DFT results

| Formula | Symmetry | Functional | Static dielectric constant κ |
|---|---|---|---|
| LaBN2 | Cmc2_1, #36 | r2SCAN | 21.4 |
| CsRb2I6Br | Cm | r²SCAN+rVV10 | 10.3 |
| lithium scandium magnesium silicide LiScMg2Si2 | P-4m2, #115 | r²SCAN+rVV10 | 18.6 |
| Ba-Sn compound Ba2Sn | Fm-3m, #225 | HSE06 | 14.8 |